At the r2SCAN ΔSCF level, a Ga atom (neighbours O at 1.81, 1.83, 1.85 and 1.87 Å; nearest metal Zn at 3.17 Å; 2.56 Å from the defect) at interstitial H (charge +1; as a hydroxyl; nearest metals Ga at 2.4 Å, Zn at 2.5 Å, Ga at 2.6 Å, Zn at 3.1 Å and Zn at 3.1 Å) in amorphous Ga-Zn mixed oxide with a molar Ga-to-Zn ratio of 1:1 (remark: not checked against measurements; a learned potential made the glass; includes a lasting rearrangement of the glass; without the cell's charged background, about 0.2 eV higher per unit of positive charge) shows a ΔBE(Ga 2p) relative to the Ga mean in the defect-free film of 0.22 eV. At the LAK ΔSCF on r2SCAN geometries level, a Ga atom (neighbours O at 1.81, 1.84 and 1.93 Å; H at 1.60 Å; nearest metal Ga at 3.05 Å; 1.6 Å from the defect) at an O vacancy holding two H (charge +2; as one H on metal and a hydroxyl; the missing O was bonded to 1 In, 1 Ga and 1 Zn; nearest metals Ga at 1.7 Å, In at 2.3 Å, Zn at 2.4 Å, In at 3.3 Å and Zn at 3.4 Å) in amorphous In-Ga-Zn oxide (In:Ga:Zn = 2:1:2) (remark: not checked against measurements; a learned potential made the glass; without the cell's charged background, about 0.2 eV higher per unit of positive charge) shows a ΔBE(Ga 2p) relative to the Ga mean in the defect-free film of 0.55 eV. At the LAK ΔSCF on r2SCAN geometries level, the metal atom (of those within 4 Å) whose 1s level changes most at interstitial H (charge +1) in amorphous Ga-Zn mixed oxide with a molar Ga-to-Zn ratio of 2:1 (remark: not checked against measurements; a learned potential made the glass; without the cell's charged background, about 0.2 eV higher per unit of positive charge; some sites include a lasting rearrangement of the glass) shows a Ga 2p BE shift vs. the defect-free film's Ga mean (average of 19 Ga sites) of 0.21 eV, a Ga 2p CLS (min. of 19 Ga sites, site BE minus average Ga BE in the defect-free film) of -0.47 eV, a highest Ga 2p core-level shift among 19 Ga sites, relative to the mean Ga 2p binding energy of the defect-free film of 0.75 eV, a Ga 2p XPS binding-energy shift from the element's average in the defect-free film (mean over the 14 sites 4-fold coordinated by O) of 0.25 eV, a Ga 2p XPS binding-energy shift from the element's average in the defect-free film (mean over the 4 sites 5-fold coordinated by O) of 0.26 eV and a Zn 2p BE shift vs. the defect-free film's Zn mean (average of 13 Zn sites) of 0.25 eV. At the r2SCAN ΔSCF level, a Ga atom (with a share of the trapped electrons; neighbours O at 1.90, 1.96 and 1.99 Å; nearest metal Zn at 2.60 Å; 1.54 Å from the defect) at an O vacancy (charge 0; the missing O was bonded to 1 Ga and 2 Zn; nearest metals Ga at 1.5 Å, Zn at 1.6 Å, Zn at 2.5 Å, Ga at 3.2 Å and Ga at 3.5 Å) in amorphous Ga-Zn mixed oxide with a molar Ga-to-Zn ratio of 5:1 (remark: not checked against measurements; a learned potential made the glass) shows a ΔBE(Ga 2p) relative to the Ga mean in the defect-free film of -0.63 eV. According to LAK ΔSCF on r2SCAN geometries, a Ga atom (neighbours O at 1.83, 1.83, 1.84 and 1.88 Å; nearest metal Ga at 2.91 Å) in amorphous In-Ga-Zn-O (In:Ga:Zn = 3:2:1) (defect-free quenched configuration #3) (remark: not checked against measurements; a learned potential made the glass) has a ΔBE(Ga 2p) relative to the Ga mean in the defect-free film of -0.05 eV. At the HSE06 ΔSCF on r2SCAN geometries level, a Ga atom (neighbours O at 1.87, 1.93, 1.97 and 2.02 Å; H at 1.67 Å; nearest metal Ga at 2.82 Å; 1.67 Å from the defect) at an O vacancy with two H 3.9 and 4.1 Å away (charge 0; as two H on metals; the missing O was bonded to 3 Ga; the metals nearest to the vacant site are Ga at 2.1 Å, Ga at 2.1 Å, Ga at 2.8 Å, Ga at 2.9 Å and Ga at 2.9 Å) in amorphous In-Ga mixed oxide with a molar In-to-Ga ratio of 1:5 (remark: not checked against measurements; a learned potential made the glass; includes a lasting rearrangement of the glass) shows a ΔBE(Ga 2p) relative to the Ga mean in the defect-free film of -0.28 eV. At the r2SCAN ΔSCF on HSE06 geometries level, a Ga atom (bonded to 3 N at 1.98 to 2.03 Å and 1 Ga at 2.62 Å; 1.8 Å from the defect's centre; 3.8 Å into the GaN from the interface) at an N vacancy (charge -1; 4.4 Å into the GaN from the interface) in a stack of SiO2 on GaN(1-100) (remark: atoms' shifts narrowly missed their lab check; one small model of the interface) shows a Ga 2p core-level shift relative to the same atom in the defect-free structure of -0.95 eV. At the r2SCAN ΔSCF on HSE06 geometries level, a Ga atom (bonded to 4 O at 1.81 to 2.19 Å; 3.0 Å from the defect's centre; 4.3 Å into the β-Ga2O3 from the interface) at an O vacancy (charge +2; 3.1 Å into the β-Ga2O3 from the interface) in a stack of amorphous Al2O3 on β-Ga2O3(-201) (remark: atoms' shifts narrowly missed their lab check; one small model of the interface; the glass has partly ordered) shows a Ga 2p core-level shift relative to the same atom in the defect-free structure of 1.14 eV. According to PBEsol ΔSCF on r2SCAN geometries, Ca incorporated on the Ga sublattice next to a native Ga interstitial in wurtzite GaN (charge 0, atom: Ga with 3 N at 1.90 to 2.17 Å and 5 Ga at 2.21 to 2.68 Å, part of the defect) (remark: such values missed their lab check, which had only other elements) has a Ga 2p core-level shift relative to the perfect crystal of 0.00 eV. At the PBEsol ΔSCF on HSE06 geometries level, a Ga atom (bonded to 3 N at 1.91 to 2.00 Å and 1 O at 1.94 Å; bonded to the added O; 1.2 Å into the Al0.25Ga0.75N from the interface at the N face (000-1) of Al0.25Ga0.75N) at an N dangling bond (backed by two Al and one Ga) with O in place of the N (charge 0; 1.0 Å into the Al0.25Ga0.75N from the interface at the N face (000-1) of Al0.25Ga0.75N) in a stack of SiO2/Al0.25Ga0.75N structure with polar interfaces (remark: atoms' shifts narrowly missed their lab check; one small model of the interface) shows a Ga 2p core-level shift relative to the same atom in the defect-free structure of 0.33 eV, an initial-state term of ΔE_B(Ga 2p) relative to the same atom in the defect-free model of 0.24 eV and a core-hole screening contribution to the Ga 2p shift with respect to the same atom in the absence of the defect of 0.09 eV. At the LAK ΔSCF on r2SCAN geometries level, a Ga atom (neighbours O at 1.85, 1.88, 1.96, 2.01 and 2.17 Å; nearest metal Ga at 3.03 Å; 1.77 Å from the defect) at an O vacancy (charge +2; the missing O was bonded to 3 Ga; nearest metals Ga at 1.8 Å, Ga at 2.5 Å, Ga at 2.5 Å, Ga at 2.5 Å and Ga at 3.1 Å) in a-Ga2O3 (remark: not checked against measurements; a learned potential made the glass; includes a lasting rearrangement of the glass; without the cell's charged background, about 0.2 eV higher per unit of positive charge) shows a ΔBE(Ga 2p) relative to the Ga mean in the defect-free film of 0.76 eV. At the r2SCAN ΔSCF on HSE06 geometries level, a Ga atom (bonded to 4 O at 1.81 to 2.05 Å and 1 Cl at 2.39 Å; bonded to the added Cl; 2.4 Å into the amorphous InGaZnO4 from the interface) at an O vacancy with added Cl (charge +1; 3.3 Å into the amorphous InGaZnO4 from the interface) in a stack of amorphous InGaZnO4 with an amorphous SiO2 overlayer (remark: atoms' shifts narrowly missed their lab check; one small model of the interface; includes a wider rearrangement of the stack) shows a Ga 2p core-level shift relative to the same atom in the defect-free structure of 0.58 eV. According to r2SCAN ΔSCF, a Ga atom (with a share of the trapped electrons; neighbours O at 1.85, 1.95, 1.95 and 2.12 Å; nearest metal In at 2.74 Å; 1.94 Å from the defect) at an O vacancy with one H 2.4 Å away (charge -1; as H on metal; the missing O was bonded to 2 In, 1 Ga and 1 Zn; the metals nearest to the vacant site are In at 1.7 Å, Ga at 1.9 Å, Zn at 2.3 Å, In at 2.6 Å and Zn at 3.4 Å) in amorphous In-Ga-Zn-O (In:Ga:Zn = 1:3:6) (remark: not checked against measurements; a learned potential made the glass; it may ionize in a larger cell; metals trap two of the electrons, and in HSE06 such forms are almost never as stable as charge +1; without the cell's charged background, about 0.2 eV higher per unit of positive charge) has a ΔBE(Ga 2p) relative to the Ga mean in the defect-free film of -0.82 eV. At the r2SCAN ΔSCF level, a Ga atom (neighbours O at 1.80, 1.80, 1.86 and 1.88 Å; nearest metal In at 2.91 Å; 2.94 Å from the defect) at an O vacancy (charge +2; the missing O was bonded to 1 In and 2 Ga; nearest metals Ga at 2.6 Å, In at 2.7 Å, In at 2.9 Å, Ga at 2.9 Å and Ga at 3.5 Å) in amorphous In-Ga oxide (In:Ga = 2:1) (remark: not checked against measurements; a learned potential made the glass; includes a lasting rearrangement of the glass; without the cell's charged background, about 0.2 eV higher per unit of positive charge) shows a ΔBE(Ga 2p) relative to the Ga mean in the defect-free film of -0.19 eV. At the r2SCAN ΔSCF level, a Ga atom (neighbours O at 1.88, 1.96, 1.96 and 2.01 Å; H at 1.66 Å; nearest metal In at 2.95 Å; 1.66 Å from the defect) at an O vacancy with one H 2.8 Å away (charge -1; as H on metal; the missing O was bonded to 3 In and 1 Ga; the metals nearest to the vacant site are Ga at 1.4 Å, In at 2.0 Å, In at 2.5 Å, In at 3.6 Å and Ga at 3.9 Å) in amorphous In-Ga-Zn-O (In:Ga:Zn = 3:1:1) (remark: not checked against measurements; a learned potential made the glass; metals trap two of the electrons, and in HSE06 such forms are almost never as stable as charge +1; without the cell's charged background, about 0.2 eV higher per unit of positive charge) shows a ΔBE(Ga 2p) relative to the Ga mean in the defect-free film of -0.23 eV. According to PBEsol ΔSCF on r2SCAN geometries, a Sb-on-Ga antisite in zincblende GaSb (charge 0, atom: Ga with 4 Sb at 2.65 Å, 4.4 Å from the defect) (remark: such values missed their lab check, which had only other elements; one k-point can split like atoms by about 0.3 eV) has a Ga 2p core-level shift relative to the perfect crystal of 0.08 eV. According to r2SCAN ΔSCF, a Ga atom (neighbours O at 1.79, 1.83, 1.85 and 1.89 Å; nearest metal In at 2.87 Å) in amorphous In-Ga mixed oxide with a molar In-to-Ga ratio of 1:1 (defect-free quenched configuration #5) (remark: not checked against measurements; a learned potential made the glass) has a ΔBE(Ga 2p) relative to the Ga mean in the defect-free film of -0.36 eV. According to HSE06 ΔSCF, a Ga atom (bonded to 3 N at 1.86 to 1.87 Å; 2.4 Å from the defect's centre; 0.8 Å into the GaN from the interface at the Ga face (0001) of GaN) at an N vacancy (charge +3; 1.6 Å into the GaN from the interface at the Ga face (0001) of GaN) in a stack of pseudomorphic Al0.25Ga0.75N on GaN(0001) (remark: atoms' shifts narrowly missed their lab check; one small model of the interface; the alloy is an ordered stand-in) has a Ga 2p core-level shift relative to the same atom in the defect-free structure of 1.96 eV. At the LAK ΔSCF on r2SCAN geometries level, a Ga atom (neighbours O at 1.84, 1.86, 1.86 and 1.89 Å; nearest metal Ga at 3.22 Å; 2.24 Å from the defect) at interstitial H (charge +1; as a hydroxyl; nearest metals Ga at 2.2 Å, Ga at 2.4 Å, Ga at 2.5 Å, In at 2.9 Å and Ga at 3.3 Å) in amorphous In-Ga mixed oxide with a molar In-to-Ga ratio of 1:2 (remark: not checked against measurements; a learned potential made the glass; without the cell's charged background, about 0.2 eV higher per unit of positive charge) shows a ΔBE(Ga 2p) relative to the Ga mean in the defect-free film of 0.17 eV. At the LAK ΔSCF on r2SCAN geometries level, a Ga atom (neighbours O at 1.84, 1.86, 1.97 and 2.06 Å; H at 1.66 Å; nearest metal In at 3.20 Å; 1.66 Å from the defect) at an O vacancy with one H 3.9 Å away (charge -1; as H on metal; the missing O was bonded to 1 In, 2 Ga and 1 Zn; the metals nearest to the vacant site are Ga at 1.8 Å, In at 2.0 Å, In at 2.2 Å, Zn at 2.5 Å and In at 3.2 Å) in amorphous In-Ga-Zn-O (In:Ga:Zn = 1:2:1) (remark: not checked against measurements; a learned potential made the glass; the structure isn't a minimum in HSE06; metals trap two of the electrons, and in HSE06 such forms are almost never as stable as charge +1; without the cell's charged background, about 0.2 eV higher per unit of positive charge) shows a ΔBE(Ga 2p) relative to the Ga mean in the defect-free film of -0.36 eV. At the LAK ΔSCF on r2SCAN geometries level, a Ga atom (neighbours O at 1.81, 1.86, 1.87 and 1.88 Å; nearest metal Ga at 3.06 Å; 2.45 Å from the defect) at interstitial H (charge +1; as a hydroxyl; nearest metals Ga at 2.5 Å, Zn at 2.6 Å, Ga at 2.7 Å, In at 2.7 Å and In at 2.8 Å) in amorphous In-Ga-Zn-O (In:Ga:Zn = 1:1:2) (remark: not checked against measurements; a learned potential made the glass; includes a lasting rearrangement of the glass; without the cell's charged background, about 0.2 eV higher per unit of positive charge) shows a ΔBE(Ga 2p) relative to the Ga mean in the defect-free film of 0.48 eV. At the r2SCAN ΔSCF level, a Ga atom (neighbours O at 1.82, 1.85 and 1.89 Å; H at 1.55 Å; nearest metal Zn at 2.97 Å; 1.55 Å from the defect) at an O vacancy holding two H (charge 0; as two H on metals; the missing O was bonded to 2 Ga and 1 Zn; nearest metals Zn at 1.7 Å, Ga at 2.3 Å, Ga at 2.3 Å, Zn at 3.4 Å and Ga at 3.4 Å) in amorphous Ga-Zn oxide (Ga:Zn = 1:2) (remark: not checked against measurements; a learned potential made the glass) shows a ΔBE(Ga 2p) relative to the Ga mean in the defect-free film of 0.05 eV. At the PBEsol ΔSCF on r2SCAN geometries level, Be incorporated on the Ga sublattice in cubic GaP (charge -1, atom: Ga with 4 P at 2.35 to 2.37 Å, 3.8 Å from the defect) (remark: such values missed their lab check, which had only other elements; one k-point can split like atoms by about 0.3 eV) shows a Ga 2p core-level shift relative to the perfect crystal of -0.32 eV. According to r2SCAN ΔSCF, Ga on Hf's site next to Ga on Hf's site in HfZrO4 (Pc) (polar orthorhombic phase, Hf and Zr in alternate (001) planes, charge -2, atom: Ga with 6 O at 1.92 to 2.26 Å, part of the defect) (remark: such values missed their lab check, which had only other elements) has a Ga 2p binding energy minus that of gallium substituting for hafnium in charge state -1 of -0.43 eV, an initial-state term of ΔE_B(Ga 2p) (reference: Ga on the Hf site, defect charge -1) of -0.45 eV and a final-state contribution to the Ga 2p core-level shift relative to Ga on the Hf site in charge state -1 of 0.02 eV.